Simulation summary

When the reaction O-GaMe2* + N2O → O-GaMe(OMe)* + N2 (oxidant's insertion; following O-H* + GaMe3 → O-GaMe2* + CH4; the grafted Ga is bonded to one O and one OH of the surface) on α-cristobalite SiO₂(101) at a hydroxyl coverage of 4.9 nm⁻² (one OH per silanol Si) (computational cell spanning 1.63 nm^2) is calculated with r²SCAN+rVV10, the saddle-point distance R(Ga···O) of the bond formed in the reaction is 1.97 Å, the saddle-point distance R(C···O) of the bond formed in the reaction is 2.25 Å, the saddle-point distance R(Ga···C) of the bond broken in the reaction is 2.12 Å, the saddle-point distance R(O···N) of the bond broken in the reaction is 1.56 Å and the TS imaginary frequency (lower bound) is 721 cm⁻¹.